## hydroxyl-terminated α-Al2O3(0001) at a bridging OH coverage of 15.3 nm⁻², C atom (bonded to H and 2 C; one of 3 alike) of intact adsorbed In(acac)3, surface coverage 0.73 nm⁻²
PBEsol ΔSCF on r2SCAN+rVV10 geometries results
remark: not checked against measurements
core-level C 1s binding-energy shift (relative to C bonded to H and 2 C in gaseous In(acac)3): -0.79 eV

## hydroxylated wurtzite ZnO(0001) surface with 5.6 OH per nm² in bridge sites, C atom (in C9H21O3Ti; bonded to H, O and 2 C; C-O 1.41 Å, C-C 1.52 Å; one of 2 alike) of the adsorbed product of the step O-H* + Ti(OiPr)4 → O-Ti(OiPr)3* + iPrOH, surface coverage 0.92 nm⁻²
r2SCAN ΔSCF on r2SCAN+rVV10 geometries results
remark: not checked against measurements; the slab has an unscreened polarization field; the product may have lower forms
core-level C 1s binding-energy shift (relative to C bonded to H, O and 2 C in gaseous Ti(OiPr)4): -2.71 eV
initial-state part of the C 1s shift (relative to C bonded to H, O and 2 C in gaseous Ti(OiPr)4): -1.82 eV
final-state (screening) part of the C 1s shift (relative to C bonded to H, O and 2 C in gaseous Ti(OiPr)4): -0.89 eV

## bare Co(0001) slab, C atom (in C2H5Zn; bonded to 2 H, C and Zn) of the adsorbed product of the step ZnEt2 → ZnEt* + Et*, surface coverage 1.19 nm⁻²
PBEsol ΔSCF on r2SCAN+rVV10 geometries results
remark: not checked against measurements; the product may have lower forms; the hole is probably overscreened in this small cell
core-level C 1s binding-energy shift (relative to C bonded to 2 H, C and Zn in gaseous ZnEt2, after adding the adsorbate-free surface's work function): -1.11 eV

## hydroxylated monoclinic ZrO2(-111) surface (4.5 bridging OH/nm²), C atom (bonded to H, N and C) of intact adsorbed pyrrole, surface coverage 0.75 nm⁻²
PBEsol ΔSCF on r2SCAN+rVV10 geometries results
remark: not checked against measurements
core-level C 1s binding-energy shift (relative to C bonded to H, N and C in gaseous pyrrole): -0.82 eV

## SiO2 (amorphous, dried, strained and exposed Si, free OH: 1.4/nm²), C atom (bonded to 3 H and O; C-O 1.48 Å) of intact adsorbed SiPh(OMe)3, surface coverage 0.69 nm⁻²
r2SCAN ΔSCF on r2SCAN+rVV10 geometries results
remark: not checked against measurements; one small patch, and a learned potential made the glass; the surface is metastable, as it has a lower form; at best metastable, as a reacted form is lower
core-level C 1s binding-energy shift (relative to C bonded to 3 H and O in gaseous SiPh(OMe)3, 1.42 Å from its heavy neighbour): 0.81 eV
initial-state part of the C 1s shift (relative to C bonded to 3 H and O in gaseous SiPh(OMe)3, 1.42 Å from its heavy neighbour): 1.67 eV
final-state (screening) part of the C 1s shift (relative to C bonded to 3 H and O in gaseous SiPh(OMe)3, 1.42 Å from its heavy neighbour): -0.86 eV

## HfO2(-111) (monoclinic, fluorinated, F coverage 18.3 nm⁻²), C atom (bonded to 2 H, O and C; C-O 1.47 Å, C-C 1.50 Å; one of 3 alike) of intact adsorbed Si(OEt)4, surface coverage 0.76 nm⁻²
PBEsol ΔSCF on r2SCAN+rVV10 geometries results
remark: not checked against measurements; the surface is metastable, as it has a lower form; a bond of the surface opens
ΔBE C 1s vs. C bonded to 2 H, O and C in Si(OEt)4(g): 1.38 eV

## bare Mo(110) slab, C atom (in C14H20HfO; bonded to H, 2 C and Hf, and to Mo of the surface) of reacted Hf(MeCp)2Me(OMe) (rearranged), surface coverage 0.65 nm⁻²
r2SCAN ΔSCF on r2SCAN+rVV10 geometries results
remark: not checked against measurements; other products may be lower
core-level C 1s binding-energy shift (relative to C bonded to H, 2 C and Hf in gaseous Hf(MeCp)2Me(OMe), a mean over 4 such atoms, after adding the adsorbate-free surface's work function): -0.66 eV
initial-state part of the C 1s shift (relative to C bonded to H, 2 C and Hf in gaseous Hf(MeCp)2Me(OMe), a mean over 4 such atoms, after adding the adsorbate-free surface's work function): 1.54 eV
final-state (screening) part of the C 1s shift (relative to C bonded to H, 2 C and Hf in gaseous Hf(MeCp)2Me(OMe), a mean over 4 such atoms, after adding the adsorbate-free surface's work function): -2.20 eV

## (2×1)-reconstructed Si(100) surface with each dimer atom capped by one Cl, C atom (in C2H2; bonded to H and C, and to Si of the surface) of reacted C2H2 (turned into C2H2Cl (with Cl from the slab, on Si)), surface coverage 0.85 nm⁻²
r2SCAN ΔSCF on r2SCAN+rVV10 geometries results
remark: not checked against measurements; other products may be lower
C 1s BE shift (ref. C bound to H and C in C2H2 gas): -2.21 eV
initial-state C 1s core-level shift vs. C bonded to H and C in gas-phase C2H2: 0.79 eV
final-state screening contribution to the C 1s XPS shift with respect to C bonded to H and C in gas-phase C2H2: -3.00 eV

## bare Ir(111), C atom (bonded to 3 H and C; one of 3 alike) of intact adsorbed dicobalt hexacarbonyl tert-butylacetylene, coverage 0.63 per nm²
RPBE ΔSCF on r2SCAN+rVV10 geometries results
remark: not checked against measurements; partly dissociated, with a bond stretched by over 18%; at best metastable, as a reacted form is lower
core-level C 1s binding-energy shift (relative to C bonded to 3 H and C in gaseous CCTBA, after adding the adsorbate-free surface's work function): -1.56 eV

## bare (010) face of beta-Ga2O3, C atom (in C4H10AlO; bonded to H, O and 2 C) of reacted AlMe2(OiPr) (split into C4H10AlO (on Ga and O) and CH3 (on Ga)), surface coverage 0.73 nm⁻²
HSE06 ΔSCF on r2SCAN+rVV10 geometries results
remark: not checked against measurements; the surface is metastable, as it has a lower form; other products may be lower
C 1s XPS chemical shift vs. C bonded to H, O and 2 C in gaseous dimethylaluminium isopropoxide: 0.02 eV

## (0001) face of hexagonal-phase La2O3 after hydroxylation, with OH at an areal density of 10.0 nm⁻², C atom (bonded to H and 2 C; one of 3 alike) of intact adsorbed pyridine, surface coverage 0.83 nm⁻²
HSE06 ΔSCF on r2SCAN+rVV10 geometries results
remark: not checked against measurements; one of several forms of this termination; the surface is metastable, as it has a lower form; a little less sure, as it converged slowly
core-level C 1s binding-energy shift relative to C bonded to H and 2 C in gaseous pyridine, a mean over 3 such atoms: -0.93 eV

## (0001) surface of ruthenium with every fcc hollow occupied by one hydrogen atom, C atom (in C16H41HfN4, which has no bond to the surface; bonded to 2 H, N and C; C-N 1.46 Å, C-C 1.53 Å; one of 5 alike) of reacted Hf(NEt2)4 (turned into C16H41HfN4 (with H from the slab, with no bond to the surface)), surface coverage 0.63 nm⁻²
PBEsol ΔSCF on r2SCAN+rVV10 geometries results
remark: not checked against measurements; other products may be lower; the hole is probably overscreened in this small cell; a charge-transfer final state, so the main line may lie higher
core-level C 1s binding-energy shift (relative to C bonded to 2 H, N and C in gaseous Hf(NEt2)4, a mean over 8 such atoms, after adding the adsorbate-free surface's work function): 0.91 eV

## bare In0.5Ga0.5As(110), C atom (bonded to H, O and 2 C) of intact adsorbed iPrOH, coverage 0.69 per nm²
HSE06 ΔSCF on r2SCAN+rVV10 geometries results
remark: not checked against measurements; the alloy is an ordered stand-in
C 1s CLS vs. gaseous iPrOH (C bonded to H, O and 2 C): -0.37 eV

## bare Cu(111), C atom (bonded to 3 H and C; 2.8 Å above the adsorbate-free surface's top heavy atom) of intact adsorbed dicobalt hexacarbonyl tert-butylacetylene, coverage 0.67 per nm²
RPBE ΔSCF on r2SCAN+rVV10 geometries results
remark: not checked against measurements; partly dissociated, with a bond stretched by over 18%
core-level C 1s binding-energy shift (relative to C bonded to 3 H and C in gaseous CCTBA, after adding the adsorbate-free surface's work function): -1.84 eV

## bare Si0.5Ge0.5(100), with buckled dimers (p(2×2)), C atom (bonded to 3 H and Si; one of 3 alike) of intact adsorbed SiHMe3, coverage 0.82 per nm²
PBEsol ΔSCF on r2SCAN+rVV10 geometries results
remark: not checked against measurements; one random arrangement of the alloy
core-level C 1s binding-energy shift (relative to C bonded to 3 H and Si in gaseous SiHMe3): -0.58 eV

## clean, distorted cubic TaN(100) surface, C atom (bonded to 2 H, O and C; one of 4 alike) of intact adsorbed Si(OEt)4, surface coverage 0.65 nm⁻²
r2SCAN ΔSCF on r2SCAN+rVV10 geometries results
remark: not checked against measurements; the thin slab distorts; the surface is metastable, as it has a lower form; the slab is probably too thin, so it may be 0.4 eV off; the hole is probably overscreened in this small cell
core-level C 1s binding-energy shift (relative to C bonded to 2 H, O and C in gaseous Si(OEt)4, after adding the adsorbate-free surface's work function): -1.24 eV
final-state (screening) part of the C 1s shift (relative to C bonded to 2 H, O and C in gaseous Si(OEt)4, after adding the adsorbate-free surface's work function): -2.09 eV

## half-monolayer (2×1) phase of O in triply coordinated sites on W(110), C atom (in C3H9Si; bonded to 3 H and Si; one of 3 alike) of the adsorbed product of the step SiMe3(NMe2) → SiMe3* + NMe2*, surface coverage 0.88 nm⁻²
PBEsol ΔSCF on r2SCAN+rVV10 geometries results
remark: not checked against measurements; the product may have lower forms; the hole is probably overscreened in this small cell
core-level C 1s binding-energy shift (relative to C bonded to 3 H and Si in gaseous SiMe3(NMe2), after adding the adsorbate-free surface's work function): -0.18 eV

## bare NiAl(110), C atom (in a molecule with no bond to the surface; bonded to 3 H and Pt; one of 3 alike) of intact adsorbed Pt(MeCp)Me3, coverage 1.08 per nm²
r2SCAN ΔSCF on r2SCAN+rVV10 geometries results
remark: not checked against measurements; the hole is probably overscreened in this small cell; a charge-transfer final state, so the main line may lie higher
C 1s binding energy plus the adsorbate-free surface's work function, minus the 1s binding energy of C bonded to 3 H and Pt in gas-phase Pt(MeCp)Me3: -0.39 eV
final-state (screening) part of the C 1s shift (relative to C bonded to 3 H and Pt in gaseous Pt(MeCp)Me3, after adding the adsorbate-free surface's work function): -1.11 eV

## bare Ge(100), with buckled dimers (p(2×2)), C atom (in C2H6N; bonded to 3 H and N; one of 2 alike) of the adsorbed product of the step Ta(NMe2)5 → Ta(NMe2)4* + NMe2*, coverage 0.78 per nm²
HSE06 ΔSCF on r2SCAN+rVV10 geometries results
remark: not checked against measurements; the product may have lower forms
C 1s BE shift, ref. C bonded to 3 H and N in gaseous Ta(NMe2)5: -0.36 eV

## bare Pt(111) slab, C atom (in C2H5; bonded to 2 H and C, and to Pt of the surface; one of 2 alike) of reacted GaEt3 (split into C2H5Ga (on Pt) and 2 × C2H5 (on Pt)), surface coverage 0.94 nm⁻²
r2SCAN ΔSCF on r2SCAN+rVV10 geometries results
remark: not checked against measurements; other products may be lower
core-level C 1s binding-energy shift (relative to C bonded to 2 H, C and Ga in gaseous GaEt3, after adding the adsorbate-free surface's work function): -0.43 eV
initial-state part of the C 1s shift (relative to C bonded to 2 H, C and Ga in gaseous GaEt3, after adding the adsorbate-free surface's work function): 2.23 eV
final-state (screening) part of the C 1s shift (relative to C bonded to 2 H, C and Ga in gaseous GaEt3, after adding the adsorbate-free surface's work function): -2.66 eV

## a-Si3N4 surface at coverages of 4.3 nm⁻² for NH2 and 4.3 nm⁻² for NH, C atom (in a molecule with no bond to the surface; bonded to H, O and 2 C) of intact adsorbed iPrOH, surface coverage 0.86 nm⁻²
r2SCAN ΔSCF on r2SCAN+rVV10 geometries results
remark: not checked against measurements; one small patch, and a learned potential made the glass; the surface is metastable, as it has a lower form
C 1s CLS vs. gaseous iPrOH (C bonded to H, O and 2 C): -1.47 eV
initial-state part of the C 1s shift (relative to C bonded to H, O and 2 C in gaseous iPrOH): -0.33 eV
final-state (screening) part of the C 1s shift (relative to C bonded to H, O and 2 C in gaseous iPrOH): -1.14 eV

## 4H-SiC, gallium substituting for silicon neighboring interstitial carbon, 4H polytype, charge -1, on the Si site with 4 C at 1.88 to 1.89 Å and the C site with 4 Si at 1.88 to 1.90 Å, atom: C with 1 C at 1.35 Å, 2 Si at 1.78 to 1.87 Å and 1 Ga at 2.14 Å, part of the defect
HSE06 ΔSCF on r2SCAN geometries results
remark: such values missed their lab check
C 1s core-level shift with respect to the site-averaged pristine bulk value: -0.54 eV

## a-InGaZnO4 (6.9 OH/nm²), C atom (in C2H5Al; bonded to 3 H and C) of the adsorbed product of the step O-H* + O-AlEt2* → (O)2AlEt* + C2H6 (earlier: AlEt3 monomer binds at O-H and loses Et as C2H6), surface coverage 0.86 nm⁻²
HSE06 ΔSCF on r2SCAN+rVV10 geometries results
remark: not checked against measurements; one small patch, and a learned potential made the glass; the surface is metastable, as it has a lower form; the product may have lower forms
ΔBE(C 1s) vs. C bonded to 3 H and C in AlEt3(g): -1.34 eV

## gaseous acetaldehyde (MeCHO), C atom (bonded to 3 H and C), isolated molecule
CCSD(T) with a fixed core hole on r2SCAN+rVV10 geometries results
C 1s core-level shift with respect to C bound to 4 H atoms in gaseous CH4: 0.58 eV

## nitrided SiO2 film on a 4H-SiC(11-20) substrate, C atom (bonded to 1 H at 1.11 Å and 3 Si at 1.92 to 1.93 Å; bonded to the added H; 2.3 Å into the 4H-SiC from the interface) at interstitial H (charge +1; 3.3 Å into the 4H-SiC from the interface) in a stack
PBEsol ΔSCF on HSE06 geometries results
remark: atoms' shifts narrowly missed their lab check; one small model of the interface
C 1s CLS vs. the mean BE inside defect-free 4H-SiC: 1.53 eV
C 1s initial-state shift with respect to the average binding energy in the interior of the 4H-SiC without the defect: 1.39 eV
core-hole screening component of the carbon 1s XPS shift from the mean peak position inside the 4H-SiC without the defect: 0.14 eV

## clean (110) surface of RuAl, C atom (bonded to 3 C and Ru; C-C 1.43 to 1.52 Å, C-Ru 2.23 Å) of intact adsorbed (2,4-dimethylpentadienyl)(ethylcyclopentadienyl)ruthenium, surface coverage 1.00 nm⁻²
PBEsol ΔSCF on r2SCAN+rVV10 geometries results
remark: not checked against measurements; partly dissociated, with a bond stretched by over 18%
core-level C 1s binding-energy shift (relative to C bonded to 3 C and Ru in gaseous Ru(EtCp)(dmpd), 1.43, 1.43, 1.50 and 2.15 Å from its heavy neighbours, after adding the adsorbate-free surface's work function): -1.09 eV

## bare Ti(0001) slab, C atom (in C2H6N; bonded to 3 H and N) of reacted SiMe2(NMe2)2 (split into C4H10NSi (on Ti), 2 × H (on Ti) and C2H6N (on Ti)), surface coverage 0.84 nm⁻²
RPBE ΔSCF on r2SCAN+rVV10 geometries results
remark: not checked against measurements; other products may be lower
work-function-corrected C 1s BE shift (adsorbate-free surface Φ added) relative to C bonded to 3 H and N in gas-phase Me2Si(NMe2)2: -1.02 eV

## cubic diamond (C), substitutional arsenic neighboring substitutional beryllium, charge -1, atom: C with 3 C at 1.50 to 1.52 Å and 1 Be at 1.61 Å, 1.6 Å from the defect
HSE06 ΔSCF on r2SCAN geometries results
remark: such values missed their lab check; one k-point can split like atoms by about 0.3 eV
C 1s XPS chemical shift relative to the defect-free host: -3.21 eV

## clean (110) surface of InP, C atom (bonded to H and 2 O) of intact adsorbed HCOOH, surface coverage 0.68 nm⁻²
HSE06 ΔSCF on r2SCAN+rVV10 geometries results
remark: not checked against measurements; less sure, as electrons probably drifted into a level that the hole pulls down
C 1s XPS chemical shift with respect to C bound to H and 2 O in gas-phase HCOOH: -1.94 eV

## bare Ta(110) slab, C atom (in C6H14NSi; bonded to H, N and 2 C; one of 2 alike) of reacted SiH3(NiPr2) (split into C6H14NSi (on Ta) and 3 × H (on Ta)), surface coverage 0.81 nm⁻²
PBEsol ΔSCF on r2SCAN+rVV10 geometries results
remark: not checked against measurements; other products may be lower; a charge-transfer final state, so the main line may lie higher
core-level C 1s binding-energy shift (relative to C bonded to H, N and 2 C in gaseous SiH3(NiPr2), after adding the adsorbate-free surface's work function): -1.14 eV

## bare Al(111) slab, C atom (in CH2O; bonded to 2 H and O, and to Al of the surface) of the adsorbed product of the step OMe* → H2C=O* + H* (earlier: OMe is adsorbed alone), surface coverage 0.91 nm⁻²
r2SCAN ΔSCF on r2SCAN+rVV10 geometries results
remark: not checked against measurements; the product may have lower forms
core-level C 1s binding-energy shift (relative to C bonded to 3 H and O in gaseous MeOH, after adding the adsorbate-free surface's work function): -3.57 eV
initial-state part of the C 1s shift (relative to C bonded to 3 H and O in gaseous MeOH, after adding the adsorbate-free surface's work function): 0.08 eV
final-state (screening) part of the C 1s shift (relative to C bonded to 3 H and O in gaseous MeOH, after adding the adsorbate-free surface's work function): -3.65 eV

## bare CoSi2(111), ending in a Si-Co-Si trilayer, C atom (bonded to H and 2 C; one of 3 alike) of intact adsorbed NiCp2, coverage 0.91 per nm²
PBEsol ΔSCF on r2SCAN+rVV10 geometries results
remark: not checked against measurements; partly dissociated, with a bond stretched by over 18%
C 1s BE shift from C with 4 bonded H neighbors in CH4 vapor (WF of the adsorbate-free surface added): -1.81 eV